formula  space group  case  theory  remark  result
Pt3VTe8  P-3m1, no. 164  neutral missing Pt atom (site 2 of 2), 36-atom supercell  vdW-DF-cx  -  density of states within about 0.4 eV of the Fermi level 0.620 states/eV per atom; spin polarisation near the Fermi level 33.41 %; net spin moment of the cell 4.776 μB; largest spin moment on one atom 1.809 μB
GaNi6Mn  P-6m2, no. 187  -  r²SCAN  doubtful  shear modulus (Hill average) 82.41 GPa; Young's modulus (Hill average) 216.4 GPa; elastic constant C11 316.3 GPa; elastic constant C12 151.8 GPa; elastic constant C13 109.2 GPa; elastic constant C33 365.6 GPa